| Formula | Space group | Case | Theory | Result |
|---|---|---|---|---|
| Sn3TiO8 | Immm | - | rigid-ion Morse (force field) | E_mix (ref. SnO2 and TiO2, both P42/mnm) 6.825 meV per atom |
| NbPd | C2/m | (100) surface, 13.6 Å film | LDA | DOS within ~0.2 eV of E_F 0.965 states/eV per atom |
| CaAuCu4 | F-43m | neutral N interstitial, 24-atom cell, from the pure elements | SevenNet-l3i5 (machine-learned potential) | formation energy 1.34 eV |
| ZnTa4C2P | P-6m2 | Si(C), 1 in 8 | r²SCAN | DOS within ~0.4 eV of E_F 0.307 states/eV per atom |